Calculated properties

| formula | system | functional | remark | Si-Cl distance at the transition state (a bond that the reaction forms) [Å] | Si-O distance at the transition state (a bond that the reaction breaks) [Å] | lower bound on the transition state's imaginary frequency [cm-1] |
|---|---|---|---|---|---|---|
| am-SiO2 with 4.1 F per nm² of surface | etch step (*O)2SiF2 + Cl(g) → (*O)SiClF2 + *O• (Cl• breaking the Si-O back bond, from the Si side), one Si at the site coordinated before the step to F at 1.56 and 1.58 Å and O at 1.60 and 1.61 Å, 1.45 nm² simulation cell | r²SCAN+rVV10 | one patch of a glass that a learned potential made; one site of one small amorphous model; the surface is metastable, as it has a lower form | 2.06 | 2.14 | 187 |